Compound  Space group  Theory  HfGeSe–HfGeS mixing energy (P4/nmm endmembers as reference) [meV/atom]
Ge2Hf2SSe  P4mm, no. 99  HISS  13.24